| formula | space group | theory | result |
|---|---|---|---|
| BaTiS3 | P21/m | r2SCAN + SOC | valence spin splitting 0.00 meV; valence spin splitting coefficient α 0.00 eV Å; conduction spin splitting 0.00 meV; conduction spin splitting coefficient α 0.00 eV Å |
| La4OS4Cl2 | Cmc21, #36 | r2SCAN + SOC | valence spin splitting 0.00 meV; valence spin splitting coefficient α 0.09 eV Å; conduction spin splitting 0.00 meV; conduction spin splitting coefficient α 0.06 eV Å |
| RhSbS3 | Pnma, #62 | r2SCAN + SOC | valence spin splitting 0.00 meV; valence spin splitting coefficient α 0.00 eV Å; conduction spin splitting 0.00 meV; conduction spin splitting coefficient α 0.00 eV Å |
| Rb3PaTe4 | Cmmm | r2SCAN + SOC | valence spin splitting 0.00 meV; valence spin splitting coefficient α 0.00 eV Å; conduction spin splitting 0.00 meV; conduction spin splitting coefficient α 0.00 eV Å |
| Pb3MgNb2O9 | Cm | r2SCAN + SOC | valence spin splitting 8 meV; valence spin splitting coefficient α 0.29 eV Å; conduction spin splitting 12 meV; conduction spin splitting coefficient α 0.11 eV Å |
| FrCl3 | Pnma | r2SCAN + SOC | valence spin splitting 0.00 meV; valence spin splitting coefficient α 0.00 eV Å; conduction spin splitting 0.00 meV; conduction spin splitting coefficient α 0.00 eV Å |
| RbHg2O2 | P-1, #2 | r2SCAN + SOC | valence spin splitting 0.00 meV; valence spin splitting coefficient α 0.00 eV Å; conduction spin splitting 0.00 meV; conduction spin splitting coefficient α 0.00 eV Å |
| Ga2TeS2 | Cc, #9 | r2SCAN + SOC | valence spin splitting 62 meV; valence spin splitting coefficient α 0.64 eV Å; conduction spin splitting 10 meV; conduction spin splitting coefficient α 0.27 eV Å |
| C14H9BrOS | P21 | r2SCAN + SOC | valence spin splitting 3 meV; conduction spin splitting 0.00 meV |
| C11H20N2O2 | Pc, #7 | r2SCAN + SOC | valence spin splitting 0.00 meV; conduction spin splitting 0.00 meV |
| Rb2Li2SeS | P4mm, #99 | r2SCAN + SOC | valence spin splitting 0.00 meV; conduction spin splitting 0.00 meV |
| LiGeTaO5 | P21/c, #14 | r2SCAN + SOC | valence spin splitting 0.00 meV; valence spin splitting coefficient α 0.00 eV Å; conduction spin splitting 0.00 meV; conduction spin splitting coefficient α 0.00 eV Å |
| LiPbVO5 | C2/c | r2SCAN + SOC | valence spin splitting 0.00 meV; valence spin splitting coefficient α 0.00 eV Å; conduction spin splitting 0.00 meV; conduction spin splitting coefficient α 0.00 eV Å |
| Rb4InBr5 | I4, #79 | r2SCAN + SOC | valence spin splitting 0.00 meV; conduction spin splitting 9 meV; conduction spin splitting coefficient α 0.05 eV Å |
| C9H6FNO3S | P-1, #2 | r2SCAN + SOC | valence spin splitting 0.00 meV; valence spin splitting coefficient α 0.00 eV Å; conduction spin splitting 0.00 meV; conduction spin splitting coefficient α 0.00 eV Å |
| PbLa2I2 | P-3m1, #164 | r2SCAN + SOC | valence spin splitting 0.00 meV; valence spin splitting coefficient α 0.00 eV Å; conduction spin splitting 0.00 meV; conduction spin splitting coefficient α 0.00 eV Å |
| Rb2ThBr4F2 | C2/m, #12 | r2SCAN + SOC | valence spin splitting 0.00 meV; valence spin splitting coefficient α 0.00 eV Å; conduction spin splitting 0.00 meV; conduction spin splitting coefficient α 0.00 eV Å |
| B2CS | I-42d | r2SCAN + SOC | valence spin splitting 0.00 meV; conduction spin splitting 0.00 meV |
| SrLu2O4 | Fd-3m, #227 | r2SCAN + SOC | valence spin splitting 0.00 meV; valence spin splitting coefficient α 0.00 eV Å; conduction spin splitting 0.00 meV; conduction spin splitting coefficient α 0.00 eV Å |
| beta-CsBiS2 | - | r2SCAN + SOC | valence spin splitting 0.00 meV; valence spin splitting coefficient α 0.00 eV Å; conduction spin splitting 0.00 meV; conduction spin splitting coefficient α 0.00 eV Å |
| Ge2B2O5 | P1, #1 | r2SCAN + SOC | valence spin splitting 2 meV; conduction spin splitting 0.00 meV |
| Ga27As26N | F-43m, #216 | r2SCAN + SOC | valence spin splitting 0.00 meV; conduction spin splitting 0.00 meV |
| Fr2CaCl4 | I4/mmm, #139 | r2SCAN + SOC | valence spin splitting 0.00 meV; valence spin splitting coefficient α 0.00 eV Å; conduction spin splitting 0.00 meV; conduction spin splitting coefficient α 0.00 eV Å |
| ordered Mg2Sn0.5Ge0.5 | P4/mmm, #123 | r2SCAN + SOC | valence spin splitting 0.00 meV; valence spin splitting coefficient α 0.00 eV Å; conduction spin splitting 0.00 meV; conduction spin splitting coefficient α 0.00 eV Å |
| C19H18ClNO | P-1, #2 | r2SCAN + SOC | valence spin splitting 0.00 meV; valence spin splitting coefficient α 0.00 eV Å; conduction spin splitting 0.00 meV; conduction spin splitting coefficient α 0.00 eV Å |
| Cs2CuBr7 | I4/mmm | r2SCAN + SOC | valence spin splitting 0.00 meV; valence spin splitting coefficient α 0.00 eV Å; conduction spin splitting 0.00 meV; conduction spin splitting coefficient α 0.00 eV Å |
| LiBH4·H2O | P21/c, #14 | r2SCAN + SOC | valence spin splitting 0.00 meV; valence spin splitting coefficient α 0.00 eV Å; conduction spin splitting 0.00 meV; conduction spin splitting coefficient α 0.00 eV Å |
| CuScSn2S5 | Cmc21, #36 | r2SCAN + SOC | valence spin splitting 0.00 meV; valence spin splitting coefficient α 0.15 eV Å; conduction spin splitting 4 meV |
| ZnSb | P21/c | r2SCAN + SOC | valence spin splitting 0.00 meV; valence spin splitting coefficient α 0.00 eV Å; conduction spin splitting 0.00 meV; conduction spin splitting coefficient α 0.00 eV Å |
| BaAgScTe2Se | Cmcm, #63 | r2SCAN + SOC | valence spin splitting 0.00 meV; valence spin splitting coefficient α 0.00 eV Å; conduction spin splitting 0.00 meV; conduction spin splitting coefficient α 0.00 eV Å |
| YPS4 | C2/m, #12 | r2SCAN + SOC | valence spin splitting 0.00 meV; valence spin splitting coefficient α 0.00 eV Å; conduction spin splitting 0.00 meV; conduction spin splitting coefficient α 0.00 eV Å |
| FrRb3I4 | Cmmm | r2SCAN + SOC | valence spin splitting 0.00 meV; valence spin splitting coefficient α 0.00 eV Å; conduction spin splitting 0.00 meV; conduction spin splitting coefficient α 0.00 eV Å |